First-principles data

According to DFT (r2SCAN), BaPtGe2 (Cmcm) has a Ba-5d N(E_F) per eV per Ba atom of 0.29, a Pt-5d N(E_F) per eV per Pt atom of 0.23, a Ge-4s N(E_F) per eV per Ge atom of 0.030 and a Ge-4p N(E_F) per eV per Ge atom of 0.34.
According to DFT (r2SCAN), ZrSb (P213) has a density of states at the Fermi energy including spin-orbit interaction of 0.43 per eV per atom.